Simulation summary

With r²SCAN, we obtain for an As dangling bond backed by one each of As, Ga and In, with an S atom added, near the interface of Al₂O₃ on As-terminated In₀.₅Ga₀.₅As(001) (in the In₀.₅Ga₀.₅As, 0.9 Å away from interface 1 with Al₂O₃, top (001) face, arsenic termination) (remark: one site in one model; the site was built around H, so may be tight; a lower structure may be missing; the passivant also bonds to other atoms; not checked against measurements) a S binding energy at fixed charge state q = -1 (free-atom reference, positive = bound) of 3.94 eV, an energy released on binding a free S atom when EF lies at the top of the In₀.₅Ga₀.₅As valence band of 3.94 eV, a S removal energy referenced to the free atom at EF = (Ec + Ev)/2 of In₀.₅Ga₀.₅As (positive if bound) of 3.94 eV and an E_bind(S) (isolated-atom reference, exothermic positive, EF = E_CBM of In₀.₅Ga₀.₅As) of 3.94 eV.
With HSE06, we obtain for diffusion of interstitial S in theta-Al₂O₃ (C2/m, No. 12) (path: the lowest for long-range travel along one line, charge -2) (remark: not checked against measurements) a minimum eigenvalue of ΔPij = Pij(saddle) − ⟨Pij(ground state)⟩, averaged over orientations, P being the elastic dipole tensor (positive for expansion) of -15.6 eV, a ΔP2 (ΔP1 ≤ ΔP2 ≤ ΔP3), principal values of the saddle-point elastic dipole minus the orientation-averaged ground-state dipole, positive = expansive of -0.2 eV and a highest principal value of the activation elastic dipole tensor (saddle point minus orientation-averaged ground state, positive for expansion) of 16.5 eV.
Calculations on Au grain-boundary diffusion in fcc Rh along the Σ5 (210)[001] symmetric tilt boundary with r²SCAN (remark: this method missed its lab check) yield a ΔE_seg (reference: most stable solute site in bulk Rh, negative = segregation favored) of -0.78 eV.
Calculations on a surface In atom (bonded to 2 As, and to 2 O of the adsorbate; 0.7 Å below the adsorbate-free surface's top heavy atom) beside intact adsorbed RuO4 on bare, unpassivated (110) In₀.₅Ga₀.₅As (0.69 nm⁻² coverage) with r2SCAN+rVV10 (remark: the alloy is an ordered stand-in; a bond of the surface opens) yield a minimum bond distance r_min(In–As) of 2.55 Å, a maximum In–As bond length of 2.57 Å, a shortest In(surface)–O(adsorbate) bond length of 2.14 Å and a d_max(In–O) to the adsorbate of 2.32 Å.
With RPBE on rescaled r2SCAN geometries, we obtain for a free-standing 1.5 nm thick (100) film of Nb₃Al (Pm3̄n, No. 223) (slab of 11 atomic layers ending in aluminum/niobium planes on both sides) (remark: this method missed its lab check on elements' work functions) a work function of 4.05 eV.
Calculations on an added Cl atom (bonded to 2 Hf at 2.35 to 2.51 Å and 1 Ti at 2.69 Å; 2.4 Å into the amorphous HfO2 from the electrode's outer plane) at Cl on O's site (2.4 Å into the amorphous HfO2 from the electrode's outer plane) in a stack of junction of amorphous HfO₂ and amorphous SiO₂ between TiN(001) slabs with its oxygen content raised by 1.7 atoms per square nanometer with PBEsol ΔSCF on r2SCAN geometries (remark: atoms' shifts narrowly missed their lab check; one small model of the interface; the stack has a lower, rebuilt form; includes a wider rearrangement of the stack; the oxide's binding energies are probably too high) yield a Cl 2p3/2 XPS peak position in binding energy (EF = 0, calibrated to one measured peak) of 200.45 eV.
Calculations on the reaction O-InMe2* + OH → O-InMe(OH)* + Me (ligand's substitution by a radical; following O-H* + InMe3 → O-InMe2* + CH4; the grafted In is bonded to one O and one OH of the surface) on (101) surface of α-cristobalite SiO₂ with 4.9 Q³ silanols per nm² (simulation cell of area 1.63 nm²) with RPBE//r2SCAN+rVV10 (remark: not checked against measurements; an electron probably moves, or a bond changes, on adsorption; the surface has already gained unpaired spins) yield an adsorption energy E_ads of the reactant (negative = exothermic) of -1.42 eV.
With HSE06, we obtain for an O vacancy with 2 H atoms added near the interface between SiO₂ and the polar faces of GaN (1.4 Å from the N-face GaN (0001̄) interface (interface 2) into the amorphous SiO₂) (remark: one site in one model; not checked against measurements) a binding energy (positive if bound) relative to 2 separate atoms of interstitial H 3.9 Å into the amorphous SiO2 (Fermi level at the CBM of GaN) of 0.63 eV.
With r²SCAN, we obtain for zinc blende Zn0.67Mg0.33O with La on 12.5% of the cation sites and compensating vacancies on 6.25% of the cation sites (stress-free, one quasi-random Zn23Mg16La6O48 cell) (remark: the same calculation in HSE06 missed its lab check) a calculated band gap (counting any defect levels) of 2.40 eV.
Calculations on Si on Ge's site next to Si on Ge's site in α-quartz GeO2 (P3121) (charge 0, C1 symmetry, local vibrational mode: the 8th highest of 16, in a phonon gap) with r²SCAN (remark: its lab check passed, but had no case like this) yield a Δω_harm (²⁸Si → ³⁰Si, both defect Si atoms) of -8.0 cm⁻¹ and a ¹⁶O → ¹⁸O isotope shift of the harmonic frequency for an O atom 1.63 Å from the defect Si atom of -8.5 cm⁻¹.
With r²SCAN, we obtain for an O atom (bonded to 3 In and 1 Ga; 3.07 Å from the defect) at interstitial H (charge -1; as H on metal; nearest metals Ga at 1.5 Å, Ga at 2.7 Å, Ga at 2.9 Å, In at 3.2 Å and Ga at 3.3 Å) in amorphous In-Ga oxide (In:Ga = 1:5) (remark: not checked against measurements; a learned potential made the glass; usually not the lowest form at this charge; includes a lasting rearrangement of the glass; without the cell's charged background, about 0.2 eV higher per unit of positive charge; with the core hole its sign may differ) an initial-state O 1s core-level binding energy shift relative to the O average in the defect-free film of -0.05 eV and a change in the atom's initial-state O 1s binding energy on introducing the defect of -0.08 eV.
With HSE06, we obtain for a C–Mg defect pair (C_O–Mg_Zr) in monoclinic ZrO₂ (charge +1, spin 1/2, on the O site with 3 Zr at a mean 2.09 Å, about C1 symmetry, nucleus: Zr with 7 O at 2.05 to 2.30 Å, 3.0 Å from the atom with the most spin) (remark: this charge is never the stable one) an e²qQ/h (⁹¹Zr) of -21.6 MHz, an asymmetry parameter η of 0.20, a net spin within the atom's Voronoi cell of 0.022 electrons, a Ns↑ − Ns↓ in the atom's PAW sphere of 0.006 electrons, a l = 1 component of the spin population in the atom's PAW sphere of 0.002 electrons and a Nd↑ − Nd↓ in the atom's PAW sphere of 0.017 electrons.